Simulation summary

At the DFT (r2SCAN) level, ordered Ta$_{0.5}$Nb$_{0.5}$Ru(110) (space group P4/mmm) (t$_{film}$ = 8.6 Å) shows a mean nearest-neighbor separation of 2.641 Å, a slab thickness between the outermost nuclei of 6.701 Å and a min. internuclear distance of 2.563 Å.
At the GFN1-xTB (tight binding) level, a boron dopant on a carbon site (site 2 of 2) in Si$_2$CGe (space group P3m1) (25% B doping) shows a D(E) averaged from about 0.4 eV below to about 0.4 eV above E$_F$ of 0.164 states/eV per atom.
At the r2SCAN+SOC level, the (010) surface of VW2Si6 (space group C2/m) (6.7 Å film) (remark: doubtful: it includes the strain energy of another functional's geometry) shows a surface formation energy of 2.35 J/m².
At the optB86b-vdW+U level, a neutral H interstitial in Rb2MnS2 (space group Ibam) (30-atom cell) (remark: not the ground state) shows a total magnetic moment per cell of 29 Bohr magnetons and a maximum local spin moment of 4.501 Bohr magnetons.
At the DFT-PBE level, a mercury dopant on an indium site (site 2 of 5) in In$_5$AlP$_6$ (space group Pm) (1 of 10 replaced) shows a unit-cell edge length a of 7.177 Å, a lattice parameter b of 4.143 Å, a cell length c of 10.23 Å, a mean dopant–neighbour distance over the 4 closest atoms of 2.560 Å and a volume change per atom of -0.236 %.
According to DFT (LDA), Fe$_2$CoNi (space group P4/mmm) has a D(E) averaged from about 0.2 eV below to about 0.2 eV above E$_F$ of 1.599 states/eV per atom, a Fermi-surface average of v$_F$ of 2.109 10⁵ m/s, a spin polarization around the Fermi energy of 36.51 %, a modulus of rigidity (Hill average) of 120.8 GPa, an E$_{Hill}$ of 306.7 GPa and a single-crystal elastic constant C11 of 421.6 GPa.
According to DFT-PBE, an aluminum substitutional in nickel (1 of 27 replaced) has a unit-cell edge length a of 3.525 Å, a mean dopant–neighbour distance over the 12 closest atoms of 2.497 Å and a volume change per atom of 0.532 %.
According to DFT-PBEsol, the (100) surface of LaCu2Si2 (space group I4/mmm) (8.2 Å film) has a mean nearest-neighbor separation of 2.498 Å, a slab thickness between the outermost nuclei of 6.322 Å and a min. internuclear distance of 2.325 Å.